We ran HSE06 hybrid DFT on Co substituting for Si (CoSi) in disilicon dinitride oxide (Cmc21, No. 36) (charge 0, spin 5/2, about C1 symmetry, nucleus: Si with 1 O at 1.62 Å and 3 N at 1.71 to 1.73 Å, 3.06 Å from the atom with the most spin) (remark: the isotropic part lacks core polarization) and found that its principal ²⁹Si hyperfine value (smallest in size) is -0.64 MHz, its principal ²⁹Si hyperfine value (middle in size) is -1.08 MHz and its principal ²⁹Si hyperfine value (largest in size) is -2.65 MHz.
We ran r2SCAN meta-GGA on a metal with a share of the trapped electrons at interstitial H (charge -1; with two electrons trapped on metals) in amorphous In-Ga-Zn oxide (In:Ga:Zn = 1:3:6) (remark: such values missed their lab check; a learned potential made the glass; some sites may ionize in a larger cell; some sites include a lasting rearrangement of the glass; most sites are probably less stable than at charge +1) and found that its size of the quadrupole coupling C_Q of ⁷¹Ga (mean over 11 sites where that is Ga) is 19.5 MHz, its size of the quadrupole coupling C_Q of ⁷¹Ga (lowest of 11 sites where that is Ga) is 10.4 MHz, its size of the quadrupole coupling C_Q of ⁷¹Ga (highest of 11 sites where that is Ga) is 26.3 MHz and its scatter (1σ) of the size of the quadrupole coupling C_Q of ⁷¹Ga (over 11 sites where that is Ga) is 4.4 MHz.
We ran r2SCAN ΔSCF on a Zn atom (neighbours O at 1.94, 1.96 and 2.02 Å; H at 1.73 Å; nearest metal Zn at 2.89 Å; 1.73 Å from the defect) at an O vacancy holding two H (charge +2; as one H on metal and a hydroxyl; the missing O was bonded to 4 Zn; nearest metals Zn at 1.9 Å, Zn at 2.0 Å, Zn at 2.4 Å, Zn at 2.7 Å and Zn at 3.5 Å) in amorphous Ga-Zn oxide (Ga:Zn = 1:5) (remark: not checked against measurements; a learned potential made the glass; without the cell's charged background, about 0.2 eV higher per unit of positive charge) and found that its core-level Zn 2p binding-energy shift (relative to its element's mean in the defect-free film) is 0.34 eV.
When the reactant complex of the gas-phase ligand exchange Rh(EtCp)(CO)2 + AlH3 → RhH(CO)2 + AlH2(EtCp) (multiplicity: singlet) is calculated with ωB97X-D3(BJ), the entropy at 298 K and 1 bar relative to the separated reactants is -156.9 J/(mol K), the Rh-Al distance (additional bond between the two reactants) is 2.65 Å, the Rh-Al Mayer bond order (additional bond between the two reactants) is 0.35 and the total Hirshfeld charge on the first reactant's atoms is 0.40 e.
When Pt at an interstitial site (Pt_i) in α-aluminum oxide (R-3c, No. 167) (charge +1, spin 1/2, about C1 symmetry, nucleus: Pt with 5 O at 2.02 to 2.31 Å and 1 Al at 2.19 Å, part of the defect and with the most spin) is calculated with HSE06 hybrid DFT (remark: transition-metal guests' couplings missed their lab check; much of the isotropic part may be the PAW potential's error; the orbital term is left out, and may be large), the isotropic ¹⁹⁵Pt hyperfine coupling a is -2285 MHz.
We ran r2SCAN meta-GGA on an O atom (bonded to 2 Ga and 1 Zn; 2.92 Å from the defect) at interstitial H (charge +1; as a hydroxyl; nearest metals Ga at 2.4 Å, Ga at 2.4 Å, Ga at 2.5 Å, Ga at 2.9 Å and Zn at 3.1 Å) in gallium zinc oxide (amorphous, 5 Ga per 1 Zn) (remark: such values missed their lab check; a learned potential made the glass) and found that its quadrupole coupling C_Q of ¹⁷O is 5.51 MHz and its field-gradient asymmetry η is 0.21.
When an O atom (neighbours Ga at 1.82 Å (which has 4 O), Ga at 1.85 Å (4 O), Zn at 2.07 Å (5 O); 2.41 Å from the defect) at an O vacancy with one H 2.2 Å away (charge -1; as H on metal; the missing O was bonded to 2 Ga and 1 Zn; the metals nearest to the vacant site are Ga at 1.2 Å, Zn at 1.9 Å, Ga at 2.4 Å, Ga at 2.7 Å and Zn at 3.1 Å) in gallium zinc oxide (amorphous, 2 Ga per 1 Zn) is calculated with LAK on r2SCAN geometries (remark: such values missed their lab check; a learned potential made the glass; metals trap two of the electrons), the quadrupole coupling C_Q of ¹⁷O is 5.04 MHz and the field-gradient asymmetry η is 0.35.
We ran rev-vdW-DF2 on the band of the wag of H bonded to two B (mixed with the motion of the slab's own bonds; Si-B stretch of BH bonded to B and Si; the lower in wavenumber of 2 such; one mode per cell) at the reacting site after the step Si-H* + B2H6 → Si-B2H5* + H2 on Si(100)-(2×1), with one H on each dimer atom (1.2 nm² cell) (remark: the product may have lower forms) and found that its harmonic wavenumber is 481 cm-1.
We ran ωB97M-V/SMD//B3LYP-D4 on the aqueous cleavage of the Si-N bond of SiCl(OH)2-NHSiH3 (a cluster model of nitride with leftover Cl) by F⁻ with NH4⁺ (3 additional explicit water molecules, 1 M preassociated etchant, associative pathway) (remark: this method missed its lab check) and found that its Gibbs energy of the third intermediate relative to the separated reactants (adduct, 25 °C) is 11.5 kJ/mol, its Gibbs energy of the fourth transition state relative to the separated reactants (Si-N breaks, 25 °C) is 20.3 kJ/mol and its Gibbs energy of the product complex relative to the separated reactants (25 °C) is -13.5 kJ/mol.
We ran HSE06 hybrid DFT on a defect pair of B substituting for Si and O substituting for N (BSi–ON) in β-silicon nitride (N site type: 3 × Si at mean 1.74 Å, spin polarization 1 μB at q = -1 and 0 μB at q = -2, metastable minimum used for q = -1) (remark: one charge is never the lowest (negative U); the pair isn't bound at some charges; such energies were too low in their lab check) and found that its vertical photoionization energy (electron release from charge -2) is 3.43 eV and its vertical emission energy if radiative (hole capture at charge -2) is 2.34 eV.
When Hf(NH3)I4(ads) → Hf(NH2)I4(ads) + H(ads) on HfN(100) with mixed Hf/N termination is calculated with optB88-vdW//rev-vdW-DF2 (remark: the same calculation in rev-vdW-DF2 missed its lab check; a much lower path may exist), the activation barrier from the adsorbed reactant is 1.77 eV.
When O at an interstitial site (O_i) in rhombohedral bismuth(III) telluride (R-3m, No. 166) is calculated with HSE06 hybrid DFT (remark: a lower state may be missing; spin-orbit coupling matters here, and is left out; a charge may not be stable; this method missed its lab check), the transition level above valence band (0/-2) is 0.56 eV and the transition level below conduction band (0/-2) is 0.30 eV.
When a defect pair of Be substituting for Ga and N substituting for As (BeGa–NAs) in zinc-blende gallium(III) arsenide (charge -1, atom: Be with 1 N at 1.77 Å and 3 As at 2.43 to 2.44 Å, part of the defect) is calculated with r2SCAN ΔSCF (remark: such values missed their lab check, which had only other elements; one k-point can split like atoms by about 0.3 eV), the core-level Be 1s binding-energy shift (relative to Be on Ga's site at charge -1) is 0.84 eV.
We ran rev-vdW-DF2 on Co(iPr-amd)2 adsorbed on Si-terminated CoSi2(111) precovered with 0.7 iPr-amd per nm² (1.49 nm² cell, iPr-amd: N,N'-diisopropylacetamidinate) (remark: this method missed its lab check on clean surfaces; it binds differently on the clean surface) and found that its change in adsorption energy from the clean surface (positive if weaker) is 1.11 eV.
We ran r2SCAN molecular dynamics on one impact of a neutral 25 eV H atom on adsorbate-free amorphous InGaZnO4 (perpendicular incidence, aimed 0.1 Å off the highest In atom, path 1.69 Å from O (at the top) and 0.10 Å from In (1.2 Å below the top), substrate at 0 K, at maximum force on the projectile) (remark: the pseudopotentials make the closest collision's repulsion too high; one trajectory, not a mean; a learned potential made the glass) and found that its force on the projectile is 114.9 eV/Å, its distance from the projectile to the nearest In atom is 0.82 Å, its depth of the projectile (below the host's highest atom, negative above it) is 0.37 Å and its kinetic energy of the projectile is 0.38 eV.
We ran r2SCAN ΔSCF on a defect pair of As substituting for Si and a Si vacancy (AsSi–VSi) in 4H-silicon carbide (4H polytype, charge -3, on the Si site with 4 C at 1.88 to 1.89 Å and the Si site with 4 C at 1.89 to 1.90 Å, atom: C with 3 Si at 1.77 Å, 2.1 Å from the defect) (remark: such values missed their lab check) and found that its core-level C 1s binding-energy shift (relative to the same site in the perfect crystal) is -3.03 eV, its core-level C 1s binding-energy shift (relative to the mean over C's sites in the perfect crystal) is -3.06 eV, its initial-state part of the C 1s shift (relative to the same site in the perfect crystal) is -2.88 eV and its final-state (screening) part of the C 1s shift (relative to the same site in the perfect crystal) is -0.15 eV.